Q: What does rSCAN give for LaSc₄InN₆ (space group #12) (remark: doubtful: it includes the strain energy of another functional's geometry)?
A: The enthalpy of formation is -1.58 eV/atom.